First-principles data

DFT (r2SCAN) gives Mg4PtZn2 [R-3m] an electric field gradient Vzz at Pt of 5.02 ×10²¹ V/m² and a platinum electric field gradient (EFG) asymmetry parameter of 0.00.

r²SCAN+U gives Cs4Ni3O6 [P-1] a net magnetization of 0.15 Bohr magnetons per atom.

DFT (r2SCAN) predicts that Th3Ga2 [P4/mbm, tetragonal] has an electric field gradient Vzz at Ga of -2.23 ×10²¹ V/m², a gallium electric field gradient (EFG) asymmetry parameter of 0.63, a Ga quadrupolar coupling magnitude of 9.21 MHz and a maximum gallium nuclear quadrupole resonance (NQR) frequency of 4.90 MHz.

DFT (r2SCAN) predicts that Fe6Al5Ge [P2/m, monoclinic] has a formation energy from the elements of -0.16 eV/atom.

r²SCAN + SOC predicts that p-type carriers in α-AuSe (remark: The undoped crystal's own electrons and holes change the coefficient by 10 μV/K or more up to 10²¹ per cm³ at 300 K, up to 10²¹ at 600 K and up to 10²¹ at 900 K, and the second set's often at heavier doping and lower temperature too. Those values, of which some even have their sign reversed, hang on the overlap, and on giving electrons and holes the same relaxation time. r2SCAN can close a real gap. HSE06 gives these bands no gap) has a S (300 K, doping 1e+18 cm⁻³) of -4 uV/K and a S (300 K, doping 1e+19 cm⁻³) of -4 uV/K.

r²SCAN+rVV10 gives LaB [Cmcm, orthorhombic] a DOS at the Fermi level of 0.70 per eV per atom and a band value of the electronic specific heat coefficient of 3.30 mJ/(mol K²).

r²SCAN shifted to the HSE06 gap predicts that Sr2AgF6 [P-1, triclinic] has a principal refractive index at 589 nm (axis inclined 54° to c) of 1.61 and a principal refractive index at 589 nm (axis inclined 43° to c) of 1.67.

HSE06 + SOC gives holes in Ge3Sb2O9 [P63/m] a S (300 K, doping 1e+21 cm⁻³) of 49 uV/K.

r²SCAN+rVV10 with HSE06 band edges predicts that P-4m2 CdZnTe2(001) [zincblende (100)]/Pnnm RuAs2(101) (remark: this method missed its lab check) has a valence-band edge of the film above that of the substrate of -0.35 eV.

r²SCAN + SOC gives ZnSnP14 [Pnma, orthorhombic] (remark: The undoped crystal's own electrons and holes change the coefficient by 10 μV/K or more up to 10¹⁸ per cm³ at 900 K, and the second set's often at heavier doping and lower temperature too. Those values hang on the gap, and on giving electrons and holes the same relaxation time. r2SCAN usually makes a gap too narrow. In the DFT code and without spin-orbit coupling, HSE06 gives these bands a gap of 1.88 eV) an intrinsic charge-carrier density (ni, 600 K) of 3.1e+14 per cm³.

DFT (r2SCAN) predicts that Cu2AuGeSe4 [I-42m, tetragonal] has an Au quadrupolar coupling magnitude of 100 MHz and a maximum gold nuclear quadrupole resonance (NQR) frequency of 50.0 MHz.

r²SCAN + SOC predicts that electrons in Ge3TeSe2 [P3m1] (remark: The undoped crystal's own electrons and holes change the coefficient by 10 μV/K or more up to 10¹⁸ per cm³ at 600 K and up to 10¹⁹ at 900 K, and the second set's often at heavier doping and lower temperature too. Those values hang on the gap, and on giving electrons and holes the same relaxation time. r2SCAN usually makes a gap too narrow. HSE06 gives these bands a gap of 0.55 eV) has a maximum S²σ/τ at 600 K for abs(S) ≥ 100 μV/K of 45 ×10¹⁰ W/(m K² s).

r²SCAN + SOC gives BaPdAs2 [Cmcm, orthorhombic] (remark: The undoped crystal's own electrons and holes change the coefficient by 10 μV/K or more up to 10²¹ per cm³ at 300 K, up to 10²¹ at 600 K and up to 10²¹ at 900 K, and the second set's often at heavier doping and lower temperature too. Those values, of which some even have their sign reversed, hang on the overlap, and on giving electrons and holes the same relaxation time. r2SCAN can close a real gap) an undoped thermopower at room temperature with ∇T along c of -4 uV/K.

DFT (r2SCAN) gives La11Y5O24 [C2, monoclinic] a polaronic hole mass of 5.3 mₑ.

r²SCAN+rVV10 gives Zr(0001) on top of TiSi(110) (remark: this method failed its lab check) a wetting angle θ of 44 degrees.

r²SCAN + SOC predicts that Zr2Mn [P-3m1, trigonal] has a magnetocrystalline anisotropy constant of 0.32 MJ/m³ and a MAE of 0.12 meV per magnetic atom.

DFT (r2SCAN) predicts that ZnTaNbO6 [P21212, orthorhombic] has a root-mean-square displacement of Zn along one axis at 298 K of 0.079 Å, a root-mean-square displacement of Ta along one axis at 298 K of 0.058 Å, a root-mean-square displacement of Nb along one axis at 298 K of 0.060 Å and a root-mean-square displacement of O along one axis at 298 K of 0.076 Å.

DFT (r2SCAN) predicts that PtZn5 [Cmmm, orthorhombic] has an electric field gradient Vzz at Pt of -3.93 ×10²¹ V/m² and a platinum electric field gradient (EFG) asymmetry parameter of 0.44.

r²SCAN with HSE06's shift gives amorphous As39Te61 a calculated E_Tauc of 0.848 eV and a real part of the refractive index at 1550 nm of 4.002.

DD-RSH-CAM gives Si on P's site in PdP2 [C2/c] an E(-/0) - E_VBM of 0.02 eV and an E_CBM - E(-/0) of 0.84 eV.

DFT (r2SCAN) predicts that Nb2O5 [P212121] has a root mean square displacement (RMSD) of Nb along the crystallographic a axis at 298 K of 0.076 Å, a root mean square displacement (RMSD) of Nb along the crystallographic b axis at 298 K of 0.075 Å, a 298 K rms displacement ⟨u_c²⟩^(1/2) of niobium atoms of 0.071 Å, a root mean square displacement (RMSD) of O along the crystallographic a axis at 298 K of 0.106 Å, a root mean square displacement (RMSD) of O along the crystallographic b axis at 298 K of 0.092 Å and a 298 K rms displacement ⟨u_c²⟩^(1/2) of oxygen atoms of 0.098 Å.

r²SCAN+rVV10 with HSE06 band edges predicts that R-3m Bi2Te2Se(0001)/Pnma Sb2S3(100) (remark: this method missed its lab check) has a valence-band edge of the film above that of the substrate of 0.21 eV and a conduction-band edge of the film above that of the substrate of -1.34 eV.

r²SCAN + SOC predicts that Ti2CrIr2PdAl2 [P-4m2] has a μ_orb of Ti (spins ∥ c) of -0.014 μ_B, a μ_orb of Cr (spins ∥ c) of 0.027 μ_B, a μ_orb of Pd (spins ∥ c) of 0.009 μ_B, an orbital magnetic moment of titanium with spins along [110] of -0.013 μ_B, an orbital magnetic moment of chromium with spins along [110] of 0.047 μ_B and an orbital magnetic moment of palladium with spins along [110] of 0.011 μ_B.

r²SCAN + SOC gives Li5MoBr8 [Cmmm, orthorhombic] an orbital moment μL of Mo for spins parallel to [0.73 1 0] of -0.012 μ_B and an orbital moment μL of Mo for spins parallel to [1 −0.37 0] of -0.015 μ_B.